First-principles data

Compound  Symmetry  Case  Functional  Result  experiment
TaNiSi (110)  F-43m, cubic  6.0 Å thin film  DFT (PBEsol)  work function Φ 4.8 eV  -
Ag2Se  Cmcm  (100) surface, 4.6 Å film  HSE06@PBE  calculated band gap Eg 2.8 eV  bulk Ag2Se (phase not stated): band gap 0.15 eV (298 K, direct)